| Crystal | Symmetry | Method | Result |
|---|---|---|---|
| TaVGe | P-62m, no. 189 | r²SCAN | Im ε_inter at ħω = 3 eV 16; Im ε_inter at ħω = 5 eV 10 |
| EuNi2P2 | I4/mmm, no. 139 | r²SCAN | Im ε_inter at ħω = 0.5 eV 55; Im ε_inter at ħω = 0.75 eV 42; Im ε_inter at ħω = 1 eV 26; Im ε_inter at ħω = 1.25 eV 19; Im ε_inter at ħω = 1.5 eV 16; Im ε_inter at ħω = 2 eV 13 |
| Hf6CuIn2 | P-62m, no. 189 | r²SCAN | Im ε_inter at ħω = 0.5 eV 42; Im ε_inter at ħω = 0.75 eV 27; Im ε_inter at ħω = 1 eV 19; Im ε_inter at ħω = 1.25 eV 15; Im ε_inter at ħω = 1.5 eV 18; Im ε_inter at ħω = 2 eV 24 |
| Pt5GaBi | P4/mmm | r²SCAN | Im ε_inter at ħω = 3 eV 14; Im ε_inter at ħω = 5 eV 6.5 |
| MgPd6Sb2 | P-62m, no. 189 | r²SCAN | Im ε_inter at ħω = 0.5 eV 45; Im ε_inter at ħω = 0.75 eV 49; Im ε_inter at ħω = 1 eV 31; Im ε_inter at ħω = 1.25 eV 33; Im ε_inter at ħω = 1.5 eV 34; Im ε_inter at ħω = 2 eV 17 |
| Yb2CdGe2 | P4/mbm, no. 127 | r²SCAN | Im ε_inter at ħω = 3 eV 17; Im ε_inter at ħω = 5 eV 7.6 |
| NbW4Si10 | I4/mmm, no. 139 | r²SCAN | Im ε_inter at ħω = 0.5 eV 12; Im ε_inter at ħω = 0.75 eV 9.3; Im ε_inter at ħω = 1 eV 10; Im ε_inter at ħω = 1.25 eV 7.5; Im ε_inter at ħω = 1.5 eV 7.1; Im ε_inter at ħω = 2 eV 8.4 |
| HfZr2Pt2 | P4/mbm, no. 127 | r²SCAN | Im ε_inter at ħω = 3 eV 11; Im ε_inter at ħω = 5 eV 9.9 |
| ScAg2Sn | Pmmn, no. 59 | r²SCAN | Im ε_inter at ħω = 3 eV 11; Im ε_inter at ħω = 5 eV 8.5 |
| Sr2Rh3As2 | C2/m | r²SCAN | Im ε_inter at ħω = 0.5 eV 42; Im ε_inter at ħω = 0.75 eV 31; Im ε_inter at ħω = 1 eV 25; Im ε_inter at ħω = 1.25 eV 18; Im ε_inter at ħω = 1.5 eV 18; Im ε_inter at ħω = 2 eV 14 |
| Sc3Zr3IrTe2 | P-62m, no. 189 | r²SCAN | Im ε_inter at ħω = 0.5 eV 61; Im ε_inter at ħω = 0.75 eV 44; Im ε_inter at ħω = 1 eV 33; Im ε_inter at ħω = 1.25 eV 31; Im ε_inter at ħω = 1.5 eV 22; Im ε_inter at ħω = 2 eV 15 |
| Ca2NiAgN | P4/mmm, no. 123 | r²SCAN | Im ε_inter at ħω = 0.5 eV 32; Im ε_inter at ħω = 0.75 eV 26; Im ε_inter at ħω = 1 eV 14; Im ε_inter at ħω = 1.25 eV 13; Im ε_inter at ħω = 1.5 eV 13; Im ε_inter at ħω = 2 eV 12 |
| CaAu5Ga2 | Immm, no. 71 | r²SCAN | Im ε_inter at ħω = 0.5 eV 81; Im ε_inter at ħω = 0.75 eV 49; Im ε_inter at ħω = 1 eV 42; Im ε_inter at ħω = 1.25 eV 31; Im ε_inter at ħω = 1.5 eV 25; Im ε_inter at ħω = 2 eV 16 |
| Hf4C2BiSe | P-6m2, no. 187 | r²SCAN | Im ε_inter at ħω = 3 eV 9.2; Im ε_inter at ħω = 5 eV 12 |
| Sr3Si5 | P-62m | r²SCAN | Im ε_inter at ħω = 3 eV 16; Im ε_inter at ħω = 5 eV 8.4 |
| La2AgZn4Si3 | P-4m2, no. 115 | r²SCAN | Im ε_inter at ħω = 0.5 eV 34; Im ε_inter at ħω = 0.75 eV 33; Im ε_inter at ħω = 1 eV 36; Im ε_inter at ħω = 1.25 eV 29; Im ε_inter at ħω = 1.5 eV 26; Im ε_inter at ħω = 2 eV 24 |
| TiVCo2 | P4/mmm, no. 123 | r²SCAN | Im ε_inter at ħω = 3 eV 33; Im ε_inter at ħω = 5 eV 10 |
| SrAgTe2S4 | I-42m, no. 121 | r²SCAN | Im ε_inter at ħω = 3 eV 4.1; Im ε_inter at ħω = 5 eV 5.7 |
| Pd3PtAu12 | P4/mmm, no. 123 | r²SCAN | Im ε_inter at ħω = 3 eV 12; Im ε_inter at ħω = 5 eV 5.2 |
| ScTi2P | Cmcm, no. 63 | r²SCAN | Im ε_inter at ħω = 3 eV 14; Im ε_inter at ħω = 5 eV 8.1 |
| CaIn5O8 | F-43m, no. 216 | r²SCAN | Im ε_inter at ħω = 3 eV 0.21; Im ε_inter at ħω = 5 eV 1.2 |
| Co4SnSb12 | Im-3, no. 204 | r²SCAN | Im ε_inter at ħω = 0.5 eV 23; Im ε_inter at ħω = 0.75 eV 25; Im ε_inter at ħω = 1 eV 21; Im ε_inter at ħω = 1.25 eV 25; Im ε_inter at ħω = 1.5 eV 25; Im ε_inter at ħω = 2 eV 36 |
| fluorite-type platinum dialuminide | - | r²SCAN | Im ε_inter at ħω = 3 eV 2.6; Im ε_inter at ħω = 5 eV 8.6 |
| Sc4RhPdCu2 | R-3m, no. 166 | r²SCAN | Im ε_inter at ħω = 3 eV 6.7; Im ε_inter at ħω = 5 eV 11 |